Simulation summary

## cyclo[CH(SiI)CHCHCHCH]* -> cyclo[CH(Si)CHCHCHCH]* + I* on Si-terminated Mo5Si3(110)
rev-vdW-DF2 results
remark: the barrier may be far too high, as the path may not begin at the reactant's lowest pose
d(I–Si) at the transition state for the bond being cleaved: 3.31 angstrom
abs(ν_imag) at the TS, rigid slab: 26 cm⁻¹
net Bader charge of the adsorbate at the transition state: -1.41 e
ΔZPE‡ (forward): 0.00 eV